First-principles data

Calculations on methoxo(methyl)bis(methylcyclopentadienyl)hafnium adsorbed on amorphous HfO2 surface with 6.7 F atoms per nm² (in-plane cell area 1.19 nm²) with HSE06-D3(BJ)//r²SCAN+rVV10 (remark: not checked against measurements; one patch of a glass that a learned potential made; the slab has a lower form) yield an energy change on adsorption of the intact molecule (negative if bound) of -2.20 eV.
With rev-vdW-DF2//r²SCAN+rVV10, we obtain for tetrakis(dimethylamido)hafnium adsorbed on a full inhibitor layer of tris(dimethylamino)(methyl)silane (bound by SiMe(NMe2)3 → SiC5H15N2* + C2H6N*; 1.3 per nm²) on clean tungsten (110) surface (in-plane cell area 1.48 nm²) (remark: not checked against measurements; the inhibitors move aside, over an unknown barrier) an energy change on adsorption of the intact molecule (negative if bound) of -0.80 eV.
Calculations on bis(ethylcyclopentadienyl)ruthenium adsorbed on a full inhibitor layer of p-toluidine (bound by toluidine → C7H8N* + ½ H2; 5.6 per nm²) on TiN(100) (clean surface) (in-plane cell area 1.78 nm²) with optB88-vdW//r²SCAN+rVV10 (remark: not checked against measurements) yield an energy change on adsorption of the intact molecule (negative if bound) of -0.75 eV.